Relaxed structures from a DFT study of Ga on P's site at the P core of the 30° Shockley partial in BP (F-43m)

They can include metastable forms and reference structures, such as a clean host or a free molecule. Learned potentials proposed many of the starting structures, and made any amorphous part.

The defect in the dipole's cell (B288GaP287, charge +2), relaxed in r2SCAN:
576
Lattice="17.1489 -15.7539 0.7958 16.2748 15.7539 -0.6512 0 0 12.8304" pbc="T T T"
B 10.015 5.56 -0.194
P 10.01 7.542 -0.236
B 11.88 8.192 -0.151
B 22.995 8.189 -0.203
P 13.77 4.91 -0.096
P 19.335 4.91 -0.085
B 15.625 5.562 -0.08
B 21.173 5.571 -0.129
P 15.607 7.528 -0.096
P 21.155 7.527 -0.142
B 17.461 8.178 -0.096
P 17.467 10.144 -0.077
P 11.894 10.167 -0.135
B 13.768 10.808 -0.082
B 19.318 10.794 -0.1
P 19.345 12.763 -0.051
P 17.544 2.289 -0.011
B 13.823 2.944 -0.04
B 19.379 2.948 -0.038
P 13.816 12.776 -0.018
B 15.687 13.432 0
P 10.337 -0.37 0.143
P 15.792 -0.332 0.09
B 12.131 0.313 0.08
B 17.622 0.324 0.07
B 10.371 -2.346 0.241
B 21.471 -2.283 0.217
P 23.419 -5.552 0.368
B 8.58 -5.03 0.374
P 8.583 -3.116 0.366
P 25.293 -2.864 0.41
P 6.719 -5.627 0.458
B 25.289 -4.868 0.455
B 4.909 -2.338 0.549
B 27.208 -2.256 0.726
P 4.97 -0.319 0.652
B 3.184 0.353 0.759
P 32.965 -0.335 0.915
P 3.372 2.333 0.943
B 31.147 0.336 0.965
P 27.365 -0.287 1.088
B 5.211 3.065 1.119
P 5.292 4.966 1.141
B 27.6 3.021 1.227
P 27.621 4.964 1.257
B 7.194 5.56 1.28
B 9.072 8.215 1.333
P 25.769 2.392 1.41
P 10.973 4.905 1.441
B 23.936 5.607 1.37
P 23.923 7.548 1.374
P 9.203 2.255 1.465
B 11.042 2.933 1.528
B 22.144 2.965 1.503
P 16.56 4.908 1.533
P 22.106 4.925 1.462
B 12.832 5.566 1.492
B 18.406 5.561 1.519
P 12.815 7.537 1.469
P 18.386 7.523 1.504
B 14.678 8.184 1.504
B 20.231 8.176 1.473
P 20.231 10.133 1.486
P 14.689 10.153 1.524
B 16.551 10.804 1.536
P 7.671 -0.524 1.561
B 20.408 0.331 1.645
P 14.766 2.288 1.589
P 20.318 2.296 1.566
B 16.609 2.943 1.582
P 16.593 12.771 1.593
B 18.449 13.433 1.578
B 16.819 -12.768 1.742
P 13.027 -0.342 1.716
P 18.576 -0.329 1.677
P 24.076 -0.278 1.668
B 9.391 0.297 1.711
B 14.858 0.323 1.687
P 14.966 -13.433 1.753
P 16.866 -10.804 1.807
B 18.724 -10.149 1.827
B 15.036 -7.53 1.845
P 15.021 -5.569 1.835
B 16.866 -4.913 1.827
P 11.29 -2.98 1.847
P 16.823 -2.949 1.78
B 13.114 -2.307 1.791
B 18.667 -2.294 1.778
B 13.187 -10.141 1.853
P 13.191 -8.185 1.872
P 18.744 -8.182 1.853
B 20.607 -7.531 1.899
P 20.601 -5.561 1.878
B 11.321 -4.94 1.885
B 22.464 -4.903 1.938
P 22.432 -2.93 1.868
B 24.284 -2.235 1.926
P 24.355 -8.206 2.043
B 9.499 -7.566 1.965
P 9.491 -5.623 1.97
B 7.651 -2.423 1.951
B 25.762 0.533 1.989
P 26.233 -5.549 2.102
B 5.799 -4.976 2.081
P 5.812 -3.025 2.107
B 6.027 0.32 2.24
B 28.115 -4.921 2.252
P 28.155 -2.948 2.32
P 2.277 -0.332 2.35
B 30.054 -2.313 2.387
B 0.452 0.337 2.405
P 30.243 -0.335 2.552
B 28.462 0.336 2.636
P 6.218 2.283 2.609
P 28.513 2.33 2.778
P 8.137 4.877 2.922
B 26.701 5.614 2.881
B 8.144 2.876 2.955
B 24.842 3.112 2.976
P 24.841 5.013 2.969
B 10.011 5.553 3.008
P 10.006 7.542 2.97
B 23.001 8.183 3.003
P 23.057 2.332 3.112
P 13.772 4.909 3.114
P 19.339 4.909 3.122
B 15.625 5.562 3.129
B 21.179 5.569 3.077
P 15.607 7.528 3.112
P 21.158 7.526 3.065
B 11.877 8.191 3.058
B 17.462 8.179 3.112
P 17.47 10.145 3.129
P 11.891 10.17 3.075
B 13.764 10.809 3.129
B 19.323 10.798 3.107
B 23.093 0.352 3.22
P 11.981 2.279 3.162
P 17.551 2.289 3.197
B 13.826 2.942 3.177
B 19.386 2.947 3.168
P 13.81 12.777 3.195
P 19.359 12.764 3.154
B 15.681 13.432 3.212
P 17.724 -13.434 3.333
P 15.808 -0.331 3.295
P 21.305 -0.318 3.284
B 12.071 0.314 3.309
B 17.641 0.325 3.274
B 14.072 -12.762 3.381
B 19.595 -12.764 3.36
P 14.102 -10.8 3.438
P 19.65 -10.798 3.432
B 15.95 -10.147 3.421
P 15.962 -8.183 3.446
P 17.802 -5.565 3.44
B 14.091 -4.92 3.439
P 14.051 -2.958 3.396
P 19.613 -2.947 3.407
B 15.886 -2.297 3.373
B 21.46 -2.281 3.428
P 10.232 -0.373 3.372
B 21.515 -10.124 3.518
P 10.427 -8.202 3.545
P 21.541 -8.166 3.529
B 12.267 -7.538 3.487
B 17.814 -7.53 3.453
P 12.254 -5.583 3.478
B 19.655 -4.912 3.464
B 10.354 -2.329 3.452
B 23.418 -7.532 3.613
P 23.423 -5.546 3.576
B 8.554 -4.959 3.583
P 8.539 -2.995 3.578
P 25.306 -2.874 3.611
P 6.716 -5.62 3.665
B 25.295 -4.87 3.66
B 4.94 -2.342 3.758
B 27.233 -2.267 3.917
P 5.082 -0.361 3.857
B 3.249 0.329 3.948
B 25.798 0.529 3.876
P 32.945 -0.335 4.141
P 3.379 2.309 4.147
P 27.477 -0.3 4.189
B 31.121 0.335 4.197
B 5.273 2.953 4.231
P 5.31 4.927 4.315
B 27.614 3.026 4.404
P 25.792 2.387 4.477
P 27.625 4.966 4.456
B 7.192 5.554 4.479
B 9.069 8.213 4.542
P 10.957 4.897 4.645
B 23.935 5.607 4.602
P 23.923 7.548 4.597
P 9.12 2.233 4.66
B 10.994 2.921 4.713
B 22.139 2.967 4.722
P 16.561 4.908 4.74
P 22.104 4.926 4.678
B 12.822 5.558 4.698
B 18.406 5.56 4.725
P 12.812 7.531 4.675
P 18.385 7.521 4.711
B 14.675 8.18 4.711
B 20.229 8.172 4.68
P 14.689 10.149 4.731
P 20.227 10.127 4.695
B 16.55 10.8 4.742
P 24.182 -0.272 4.766
P 14.771 2.289 4.796
P 20.315 2.296 4.782
B 16.612 2.944 4.79
P 16.594 12.766 4.796
B 18.451 13.425 4.78
P 13.043 -0.341 4.906
P 18.566 -0.329 4.902
B 14.867 0.323 4.881
B 20.39 0.33 4.876
P 14.96 -13.434 4.967
B 16.817 -12.769 4.954
P 16.865 -10.804 5.016
B 18.725 -10.148 5.038
P 15.021 -5.568 5.044
B 16.866 -4.914 5.036
P 11.292 -2.98 5.046
P 16.822 -2.95 4.99
B 13.117 -2.306 4.993
B 18.665 -2.295 4.99
B 9.278 0.28 4.984
B 13.189 -10.139 5.057
P 13.192 -8.184 5.079
P 18.745 -8.179 5.063
B 15.036 -7.529 5.053
B 20.606 -7.52 5.114
P 20.604 -5.553 5.09
B 11.322 -4.94 5.086
B 22.469 -4.896 5.146
P 22.443 -2.92 5.073
B 24.308 -2.227 5.116
P 24.354 -8.208 5.249
B 9.499 -7.565 5.16
P 9.491 -5.623 5.156
P 26.23 -5.548 5.312
B 5.793 -4.985 5.294
P 5.796 -3.043 5.335
B 7.624 -2.43 5.252
B 28.109 -4.917 5.465
P 28.144 -2.94 5.537
P 2.294 -0.342 5.539
B 5.915 0.316 5.531
B 30.038 -2.309 5.602
B 0.474 0.333 5.597
P 7.614 -0.538 5.656
P 30.158 -0.325 5.787
P 6.19 2.271 5.849
B 28.311 0.358 5.873
P 28.466 2.335 5.989
P 8.127 4.873 6.13
B 26.705 5.604 6.086
B 8.119 2.876 6.169
B 24.903 2.96 6.176
P 24.873 4.933 6.172
B 10.003 5.547 6.214
P 10.003 7.536 6.177
B 22.995 8.186 6.21
P 23.083 2.312 6.314
P 13.769 4.909 6.32
P 19.335 4.91 6.331
B 15.623 5.56 6.335
B 21.173 5.57 6.286
P 15.605 7.526 6.319
P 21.155 7.525 6.273
B 11.875 8.186 6.264
B 17.459 8.175 6.319
P 17.464 10.139 6.338
P 11.891 10.164 6.28
B 13.765 10.805 6.333
B 19.314 10.788 6.315
B 23.227 0.356 6.401
P 11.968 2.277 6.357
P 17.546 2.289 6.406
B 13.817 2.943 6.376
B 19.38 2.948 6.377
P 13.813 12.774 6.397
P 19.339 12.751 6.364
B 15.684 13.429 6.413
P 17.732 -13.437 6.536
P 15.792 -0.332 6.506
P 21.377 -0.319 6.472
B 12.126 0.313 6.495
B 17.623 0.324 6.486
B 14.046 -12.769 6.59
B 19.602 -12.777 6.557
P 14.093 -10.804 6.646
P 19.654 -10.811 6.637
B 15.945 -10.15 6.628
P 17.804 -5.564 6.649
B 14.087 -4.92 6.647
P 14.045 -2.957 6.604
P 19.619 -2.944 6.615
B 15.881 -2.297 6.581
B 21.472 -2.282 6.634
P 10.333 -0.367 6.561
B 21.526 -10.168 6.708
P 15.96 -8.184 6.653
P 21.547 -8.19 6.727
B 12.264 -7.54 6.694
B 17.813 -7.531 6.661
P 12.248 -5.583 6.685
B 19.658 -4.91 6.674
B 10.367 -2.344 6.655
P 10.422 -8.201 6.751
B 23.417 -7.54 6.821
P 23.42 -5.55 6.785
B 8.579 -5.029 6.786
P 8.579 -3.117 6.78
P 25.293 -2.864 6.826
P 6.719 -5.633 6.87
B 25.289 -4.867 6.871
B 4.902 -2.352 6.967
B 27.208 -2.256 7.142
P 4.952 -0.357 7.095
B 3.169 0.328 7.184
P 32.96 -0.338 7.327
B 31.144 0.335 7.378
P 3.353 2.305 7.366
B 5.251 2.944 7.442
P 27.365 -0.287 7.503
P 5.304 4.914 7.533
B 27.6 3.021 7.642
P 27.62 4.963 7.672
B 7.186 5.544 7.691
B 9.067 8.207 7.749
P 25.769 2.392 7.825
B 23.936 5.606 7.785
P 23.923 7.546 7.789
P 9.136 2.237 7.869
B 10.998 2.926 7.92
B 22.144 2.965 7.919
P 10.959 4.899 7.851
P 16.559 4.907 7.948
P 22.106 4.925 7.878
B 12.821 5.559 7.905
B 18.404 5.559 7.934
P 12.81 7.531 7.884
P 18.384 7.52 7.92
B 14.673 8.179 7.919
B 20.23 8.171 7.888
P 14.685 10.149 7.939
P 20.228 10.125 7.901
P 7.671 -0.547 8.002
P 14.764 2.287 8.002
P 20.319 2.296 7.981
B 16.607 2.943 7.997
B 16.545 10.798 7.951
P 16.585 12.764 8.007
B 18.439 13.418 7.992
B 16.809 -12.772 8.149
P 13.027 -0.342 8.13
P 18.576 -0.329 8.093
P 24.076 -0.279 8.083
B 9.38 0.288 8.133
B 14.857 0.323 8.1
B 20.407 0.331 8.061
P 14.96 -13.434 8.164
P 16.864 -10.807 8.221
B 18.725 -10.154 8.24
P 15.021 -5.569 8.25
B 16.866 -4.914 8.242
P 16.823 -2.95 8.196
B 13.114 -2.307 8.205
B 18.667 -2.293 8.194
B 13.186 -10.142 8.268
P 13.191 -8.186 8.287
P 18.745 -8.186 8.269
B 15.035 -7.531 8.26
B 20.609 -7.541 8.316
P 20.603 -5.566 8.297
B 11.321 -4.941 8.299
P 11.289 -2.98 8.261
P 22.432 -2.932 8.285
B 24.284 -2.236 8.342
B 9.499 -7.568 8.378
P 9.491 -5.626 8.382
B 22.464 -4.906 8.356
B 7.646 -2.444 8.371
B 25.762 0.533 8.404
P 24.352 -8.217 8.458
P 26.231 -5.554 8.517
B 5.798 -4.991 8.493
P 5.808 -3.05 8.52
B 28.113 -4.925 8.668
P 28.153 -2.951 8.736
B 6.016 0.283 8.666
B 30.052 -2.315 8.803
P 2.254 -0.35 8.766
B 0.438 0.329 8.819
P 30.241 -0.336 8.967
B 28.46 0.336 9.051
P 6.196 2.236 9.057
P 28.512 2.33 9.193
P 8.127 4.857 9.341
B 26.7 5.613 9.296
B 8.119 2.857 9.391
B 24.842 3.111 9.392
P 24.841 5.013 9.385
B 10.001 5.541 9.423
P 10.002 7.533 9.386
B 23.002 8.179 9.419
P 23.058 2.332 9.528
P 13.766 4.906 9.527
P 19.339 4.909 9.537
B 15.621 5.559 9.543
B 21.179 5.568 9.493
P 15.605 7.525 9.526
P 21.157 7.524 9.48
B 11.873 8.186 9.473
B 17.458 8.175 9.526
P 17.465 10.139 9.544
P 11.888 10.165 9.49
B 13.762 10.806 9.545
B 19.316 10.787 9.521
B 23.092 0.352 9.635
P 11.963 2.274 9.565
P 17.55 2.289 9.611
B 13.815 2.94 9.583
B 19.386 2.946 9.583
P 19.35 12.748 9.567
P 13.807 12.775 9.611
B 15.677 13.429 9.628
P 17.703 -13.44 9.74
P 15.807 -0.332 9.709
P 21.305 -0.318 9.7
B 12.07 0.312 9.721
B 17.64 0.325 9.689
B 14.07 -12.763 9.796
B 19.556 -12.78 9.755
P 19.642 -10.816 9.849
B 15.948 -10.148 9.835
P 14.05 -2.958 9.811
P 19.613 -2.949 9.823
B 15.885 -2.297 9.787
B 21.46 -2.282 9.844
P 10.236 -0.374 9.789
P 14.101 -10.801 9.853
B 21.519 -10.184 9.919
P 15.961 -8.184 9.86
P 21.547 -8.199 9.942
B 12.267 -7.538 9.901
B 17.813 -7.532 9.867
P 12.253 -5.583 9.892
P 17.802 -5.566 9.855
B 14.091 -4.92 9.853
B 19.655 -4.915 9.878
B 10.354 -2.332 9.865
P 10.427 -8.202 9.96
B 23.417 -7.55 10.031
P 23.421 -5.557 9.993
B 8.556 -4.969 9.996
P 8.544 -3.01 9.993
P 25.305 -2.878 10.027
P 6.717 -5.626 10.08
B 25.294 -4.876 10.076
B 4.926 -2.379 10.156
B 27.232 -2.269 10.332
P 5.054 -0.412 10.258
B 25.798 0.528 10.292
B 3.231 0.309 10.351
P 3.327 2.293 10.541
P 27.477 -0.301 10.604
P 32.938 -0.337 10.559
B 31.117 0.334 10.613
B 5.14 2.92 10.551
B 27.615 3.026 10.82
P 5.307 4.878 10.762
P 25.793 2.387 10.893
P 27.625 4.966 10.872
B 7.193 5.517 10.909
B 23.935 5.607 11.019
P 23.923 7.549 11.014
B 9.067 8.204 10.959
P 9.119 2.224 11.106
B 11 2.916 11.126
B 22.139 2.967 11.137
P 10.955 4.892 11.062
P 22.104 4.926 11.094
B 12.821 5.556 11.112
B 18.405 5.56 11.14
P 12.811 7.53 11.091
P 18.384 7.521 11.126
B 14.675 8.179 11.126
B 20.229 8.171 11.095
P 14.689 10.148 11.146
P 20.227 10.126 11.111
P 24.181 -0.273 11.181
P 14.767 2.288 11.206
P 20.314 2.296 11.197
B 16.609 2.943 11.202
P 16.559 4.907 11.154
B 16.55 10.799 11.157
P 16.594 12.767 11.212
B 18.451 13.426 11.196
P 13.043 -0.342 11.319
P 18.565 -0.329 11.316
B 14.867 0.323 11.295
B 20.39 0.33 11.291
P 14.957 -13.434 11.383
B 16.811 -12.771 11.368
P 16.862 -10.805 11.431
P 16.821 -2.95 11.405
B 13.117 -2.307 11.407
B 18.664 -2.295 11.404
B 9.286 0.272 11.397
B 18.721 -10.151 11.45
B 13.189 -10.139 11.473
P 13.192 -8.184 11.494
P 18.744 -8.183 11.476
B 15.036 -7.53 11.468
B 20.608 -7.534 11.521
P 15.02 -5.569 11.459
P 20.605 -5.56 11.501
B 11.323 -4.941 11.501
B 16.865 -4.914 11.45
P 11.293 -2.981 11.461
P 22.443 -2.922 11.487
B 24.307 -2.229 11.531
B 9.499 -7.567 11.577
P 9.492 -5.625 11.573
B 22.469 -4.9 11.559
P 24.351 -8.23 11.67
P 26.227 -5.554 11.727
B 5.793 -4.988 11.709
P 5.801 -3.044 11.746
B 7.638 -2.45 11.662
B 5.912 0.217 11.846
B 28.108 -4.92 11.88
P 28.143 -2.942 11.952
B 30.037 -2.309 12.017
P 7.614 -0.553 12.039
P 2.29 -0.338 11.955
B 0.471 0.334 12.012
P 30.157 -0.325 12.204
B 28.311 0.358 12.29
Ga 6.267 2.251 12.308
P 28.468 2.336 12.406
B 26.706 5.604 12.502
B 24.903 2.96 12.591
P 8.149 4.86 12.569
P 24.873 4.933 12.588
P 23.083 2.312 12.729
B 8.264 2.89 12.679
B 23.227 0.356 12.816
P 11.976 2.277 12.774
P 21.377 -0.319 12.887
P 17.728 -13.436 12.954
B 14.049 -12.769 13.008
B 19.594 -12.773 12.972
B 15.945 -10.15 13.044
P 14.045 -2.957 13.02
P 19.619 -2.944 13.028
B 15.88 -2.297 12.996
P 14.094 -10.804 13.062
P 19.646 -10.808 13.051
B 21.516 -10.167 13.126
P 15.96 -8.184 13.068
P 21.544 -8.189 13.14
B 12.265 -7.54 13.11
B 17.813 -7.53 13.075
P 12.248 -5.583 13.101
P 17.803 -5.564 13.062
B 14.087 -4.92 13.062
B 19.658 -4.911 13.084
P 10.422 -8.201 13.168
B 23.416 -7.543 13.235
